Computed values

Formula & Case & Theory & Remark & Energy barrier to polarisation reversal, ΔEb [meV per formula unit] & Energy of the polarization-reversed state with respect to the starting state, for a fixed dopant arrangement [meV per formula unit] & Spontaneous polarisation along c, taken as half the switched charge [μC/cm2] \\
\hline
Ca/Zr co-substituted wurtzite AlN with cation-site fractions of 16.7% Ca and 16.7% Zr & Al32Ca8Zr8N48 SQS (one configuration), (0001) film strained biaxially by -2%, homogeneous +P to -P or reverse switching through the layered hexagonal structure & r2SCAN+rVV10 & not checked against measurements & 425.6 & -16.4 & 122.6 \\